With HSE03, we obtain for L12 Fe3Ga ((001) plane strained biaxially by +2%, remaining dimensions unchanged) a total magnetic moment per atom of 2.2 μB per atom.
Calculations on lanthanum platinum iridium germanide (LaPtIrGe2) (#119) with r²SCAN yield a V/N of 19 Å^3/atom.
With GGA-PBEsol, we obtain for TaSiAs (#129) a DOS within ~0.2 eV of EF of 0.236 states/eV per atom, a Hill shear modulus of 110.3 GPa, a Young's modulus (Voigt–Reuss–Hill average) of 273.4 GPa, a C11 of 296.2 GPa, a C12 of 119.2 GPa and a C13 of 96.54 GPa.
Calculations on Sr2Ru4GaGeAs2 (#38) with r²SCAN yield a density of 7.510 g cm⁻³, an avg. NN distance rNN of 2.606 Å, a lattice parameter a of 6.059 Å, a b of 6.066 Å, a c-axis lattice parameter of 10.49 Å and an average distance from Ge to its 4 nearest neighbors of 2.418 Å.
With r²SCAN, we obtain for the In-Sn compound InSn (#187) a lattice parameter a of 3.322 Å, a c-axis lattice parameter of 5.590 Å, a density of 7.261 g cm⁻³ and an avg. NN distance rNN of 3.322 Å.
With SevenNet-0 (machine-learned potential), we obtain for scandium tin carbide (Sc6Sn2C) (#225) a polycrystalline longitudinal sound velocity of 4.328 km s⁻¹, a transverse sound velocity vt of the polycrystalline aggregate of 1.590 km s⁻¹ and a θD from the mean sound velocity of 197.1 K.
With r²SCAN, we obtain for Cu2ZnGeTe4 (I-42m) a V/N of 27 Å^3/atom.
With HISS+SOC, we obtain for Nb2Al3 (Fdd2) a calculated bandgap energy of 0.0 eV.